Relaxed structures from a DFT study of N at the coincidence interface of Mo(110) with β-Si3N4(0001)

They can include metastable forms and reference structures, such as a clean host or a free molecule. Learned potentials proposed many of the starting structures, and made any amorphous part.

A slab (Mo90N65Si48), relaxed in r2SCAN with the first 43 atoms held:
203
Lattice="0 7.7175 0 -13.6428 0 0 0 0 36.51" pbc="T T F"
N -2.222 1.028 15.489
N -11.529 1.501 15.456
N -6.637 1.457 15.515
Si -1.19 2.458 15.539
N -9.056 4.964 15.523
N -4.761 5.199 15.489
N -13.46 5.405 15.544
Si -8.401 1.648 15.637
Si -4.013 3.615 15.604
N -2.261 3.849 15.639
Si -1.586 5.47 15.646
Si -10.848 7.625 15.613
Si -7.99 6.339 15.655
N -9.079 0.025 15.752
Si -12.052 2.371 16.849
Si -2.784 0.249 16.934
Si -5.623 1.343 16.92
N -0.108 2.521 16.851
Si -5.175 6.053 16.932
N -4.514 7.683 16.855
N -8.998 2.539 17.006
N -4.45 2.666 16.996
N -11.335 4.028 17.02
Si -9.538 4.213 17.011
Si -12.49 5.491 16.966
N -6.906 6.341 17.044
N -11.491 6.929 17.059
N -2.11 6.243 17.164
Mo -10.009 7.399 18.808
Mo -0.08 2.378 18.908
Mo -10.734 2.497 18.911
Mo -8.019 2.453 18.875
Mo -2.741 2.455 18.899
Mo -0.84 5.131 18.929
Mo -3.559 5.167 18.913
Mo -12.633 7.645 18.93
Mo -7.268 7.608 18.887
Mo -5.392 2.706 18.978
Mo -6.336 5.132 18.998
Mo -1.684 7.586 19.049
Mo -4.545 7.692 19.109
Mo -11.815 4.852 19.179
Mo -9.018 5.067 19.243
N -1.831 7.316 6.026
N -9.093 0.002 6.711
N -2.249 0.564 6.684
N -2.303 4.145 6.661
Si -0.687 3.386 6.833
N -11.54 1.411 6.909
N -6.64 1.451 6.904
N -9.146 4.91 6.911
N -4.843 5.296 6.894
Si -1.6 5.747 6.998
Si -10.79 0.019 7.145
Si -3.931 3.987 7.12
N -0.008 5.069 7.069
Si -8.222 1.457 7.151
Si -8.281 6.236 7.151
Si -5.621 1.477 8.239
N -4.609 0.039 8.274
Si -12.1 2.235 8.265
N -0.22 2.524 8.316
N -4.432 2.823 8.3
N -11.396 3.853 8.278
Si -9.643 4.053 8.269
Si -12.459 5.23 8.331
Si -5.325 6.13 8.254
N -11.374 6.656 8.348
Si -2.884 0.16 8.388
N -8.929 2.423 8.367
N -7.094 6.35 8.371
N -2.113 6.345 8.512
Si -1.238 2.462 9.731
N -9.117 0.006 9.763
N -2.306 1.063 9.764
N -11.661 1.398 9.773
N -6.592 1.513 9.768
Si -8.36 1.628 9.831
Si -4.039 3.7 9.795
N -2.277 3.885 9.754
N -9.115 4.864 9.787
N -13.412 5.341 9.826
N -4.849 5.273 9.764
Si -8.076 6.283 9.839
Si -10.894 7.541 9.828
Si -1.535 5.476 9.862
N -4.567 0.014 11.204
Si -2.807 0.208 11.218
Si -5.608 1.441 11.203
Si -12.132 2.272 11.193
N -0.253 2.432 11.193
N -4.537 2.842 11.224
N -11.396 3.874 11.23
Si -9.637 4.06 11.233
Si -5.296 6.124 11.209
N -8.876 2.465 11.259
Si -12.431 5.297 11.256
N -7.068 6.303 11.256
N -2.044 6.333 11.287
N -11.362 6.703 11.271
N -11.616 1.437 12.636
Si -1.231 2.455 12.642
N -4.811 5.26 12.649
N -9.09 0.025 12.726
N -2.285 1.039 12.653
N -6.601 1.469 12.653
Si -8.364 1.633 12.709
Si -4.033 3.676 12.679
N -2.275 3.872 12.682
N -9.103 4.905 12.672
N -13.426 5.346 12.698
Si -1.556 5.479 12.725
Si -8.047 6.318 12.717
Si -10.849 7.568 12.705
Si -12.103 2.322 14.05
N -4.564 0.002 14.111
Si -2.803 0.191 14.085
Si -5.609 1.428 14.089
N -8.864 2.481 14.148
N -0.223 2.455 14.064
N -4.524 2.813 14.115
N -11.381 3.93 14.142
Si -9.606 4.087 14.127
Si -12.426 5.35 14.127
Si -5.283 6.105 14.094
N -7.043 6.313 14.15
N -2.074 6.307 14.168
N -11.357 6.754 14.164
Mo -11.741 1.158 21.085
Mo -9.004 1.202 21.11
Mo -1.758 3.776 21.105
Mo -13.568 6.318 21.148
Mo -6.294 1.241 21.184
Mo -3.562 1.245 21.162
Mo -0.847 1.193 21.208
Mo -12.668 3.71 21.193
Mo -7.189 3.77 21.232
Mo -4.474 3.814 21.184
Mo -10.84 6.347 21.19
Mo -2.661 6.339 21.179
Mo -8.093 6.414 21.231
Mo -5.404 6.361 21.187
Mo -9.902 3.726 21.252
Mo -13.573 2.465 23.394
Mo -10.839 2.469 23.404
Mo -8.106 2.48 23.422
Mo -5.372 2.493 23.407
Mo -2.655 2.499 23.402
Mo -11.758 5.055 23.41
Mo -9.029 5.064 23.431
Mo -6.299 5.059 23.419
Mo -3.564 5.067 23.401
Mo -0.835 5.051 23.394
Mo -12.654 7.619 23.406
Mo -9.943 7.637 23.399
Mo -7.205 7.643 23.4
Mo -4.472 7.64 23.413
Mo -1.747 7.632 23.392
Mo -11.753 1.196 25.629
Mo -9.022 1.201 25.642
Mo -6.293 1.206 25.641
Mo -3.561 1.204 25.629
Mo -0.835 1.201 25.624
Mo -12.66 3.77 25.632
Mo -9.934 3.771 25.634
Mo -7.201 3.775 25.643
Mo -4.472 3.778 25.641
Mo -1.744 3.773 25.627
Mo -13.573 6.344 25.63
Mo -10.842 6.347 25.643
Mo -2.652 6.346 25.633
Mo -8.115 6.351 25.645
Mo -5.382 6.355 25.639
Mo -13.571 2.486 27.871
Mo -10.843 2.49 27.879
Mo -8.116 2.488 27.879
Mo -5.381 2.487 27.878
Mo -2.653 2.486 27.873
Mo -11.753 5.059 27.874
Mo -9.022 5.063 27.882
Mo -6.293 5.06 27.88
Mo -3.564 5.059 27.875
Mo -0.836 5.059 27.875
Mo -12.663 7.633 27.875
Mo -9.936 7.633 27.878
Mo -7.203 7.635 27.881
Mo -4.475 7.631 27.877
Mo -1.747 7.632 27.874
Mo -11.756 1.202 30.003
Mo -9.025 1.204 30.006
Mo -6.293 1.2 30.003
Mo -3.561 1.203 30.005
Mo -0.837 1.203 30.003
Mo -12.66 3.775 30.005
Mo -9.936 3.773 30.005
Mo -7.201 3.776 30.004
Mo -4.469 3.775 30.003
Mo -1.742 3.775 29.999
Mo -13.572 6.346 30.002
Mo -10.843 6.349 30.007
Mo -8.116 6.345 30.005
Mo -5.383 6.347 30.004
Mo -2.654 6.349 30.001
